DFT results

amorphous InGaZnO_x (In/Ga/Zn molar ratio 2/1/2), Ga atom (with a share of the trapped electrons; neighbours O at 1.86, 1.89 and 1.94 Å; nearest metal In at 2.69 Å; 1.48 Å from the defect) at an O vacancy with one H 3.2 Å away (charge -1; as H on metal; the missing O was bonded to 1 In, 1 Ga and 2 Zn; the metals nearest to the vacant site are Ga at 1.5 Å, In at 1.9 Å, Zn at 2.2 Å, In at 3.0 Å and In at 3.6 Å) by r2SCAN ΔSCF (remark: not checked against measurements; a learned potential made the glass; metals trap two of the electrons, and in HSE06 such forms are almost never as stable as charge +1; without the cell's charged background, about 0.2 eV higher per unit of positive charge) -> Ga 2p BE shift vs. mean Ga BE of the defect-free film -0.47 eV
zinc-blende InP in F-43m, S on P's site next to a vacancy of P, charge +1, spin 1/2, about C1 symmetry, nucleus: In with 4 P at 2.55 to 2.56 Å, 4.23 Å from the atom with the most spin by DD-PBE0 on HSE06 geometries (remark: this charge is never the stable one; the isotropic part lacks core polarization) -> Fermi contact hyperfine parameter a of ¹¹⁵In 124 MHz, ¹¹⁵In dipolar hyperfine coupling T (A∥ = A_iso + 2T) 6.85 MHz
one O2 molecule on defect-free suspended single-layer InSe, physisorbed by rev-vdW-DF2 on r2SCAN+rVV10 geometries (remark: the molecule can also react with the sheet) -> total m_spin 2 Bohr magnetons
protonolysis reaction ScBr3(g) + H2O2(g) → Sc(OOH)Br2(g) + HBr(g) by PW6B95-D3(BJ)//ωB97X-D3(BJ) (remark: the same calculation in ωB97M-V missed its lab check on transition metals' reaction enthalpies) -> ΔH_rxn at 298 K -14.8 kJ mol⁻¹
clean Ru(0001) surface, one impact of a neutral 35 eV Ar atom, incident at 90° to the surface plane, undeflected path 0.77 and 1.30 Å from Ru atoms at the top and 2.0 Å below it, respectively, target temperature 0 K, depth increasing inward from the highest host atom by r2SCAN molecular dynamics (remark: one trajectory, not a mean) -> r(projectile–nearest atom) at t = 1 fs 4.09 angstrom, r(projectile–nearest atom) at t = 6 fs 3.46 angstrom, r(projectile–nearest atom) at t = 11 fs 2.83 angstrom, r(projectile–nearest atom) at t = 16 fs 2.21 angstrom, r(projectile–nearest atom) at t = 21.4 fs 1.64 angstrom, r(projectile–nearest atom) at t = 25.3 fs 1.47 angstrom
Hf(NH3)Cl* fragmentation step giving HfCl* + NH3* on a HfN(100) slab with an Hf/N mixed termination by rev-vdW-DF2 (remark: this method puts whole depositions too far uphill) -> surface reaction energy ΔE, each adsorbate in its own cell 0.08 eV
W at the Σ13 symmetric tilt grain boundary of fcc Cu with boundary plane (431) and tilt axis [-111], solute on the Cu site 1.6 Å away from the interface plane, boundary area of 0.98 nm² per solute atom by r2SCAN (remark: this method missed its lab check) -> energy change on moving the solute from a substitutional site in bulk Cu to the segregation site -0.32 eV
amorphous InGaZnO_x (In/Ga/Zn molar ratio 2/3/1), Ga atom (neighbours O at 1.84, 1.88 and 1.88 Å; H at 1.54 Å; nearest metal Ga at 2.96 Å; 1.54 Å from the defect) at an O vacancy holding one H (charge -1; as H on metal; the missing O was bonded to 1 In and 2 Ga; nearest metals Ga at 1.7 Å, In at 1.8 Å, Ga at 2.1 Å, Ga at 3.0 Å and Ga at 3.5 Å) by r2SCAN ΔSCF (remark: not checked against measurements; a learned potential made the glass; the structure isn't a minimum in HSE06; metals trap two of the electrons, and in HSE06 such forms are almost never as stable as charge +1; includes a lasting rearrangement of the glass; without the cell's charged background, about 0.2 eV higher per unit of positive charge) -> Ga 2p BE shift vs. mean Ga BE of the defect-free film 0.17 eV